{"formula": "HgRbCsGeSe4", "sg": "I-4", "xc": "DFT-LDA", "remark": "doubtful: the cell and its end members may not have kept one structure", "mixing energy relative to Rb2HgGeSe4 and Cs2HgGeSe4 in the I-4 structure [meV atom⁻¹]": 11.43}